Simulation summary

We ran HSE06+BSE on BiO6Sc3 in R-3 and found that its 589 nm reflectivity is 16.74 % and its optical constant n at 589 nm is 2.385.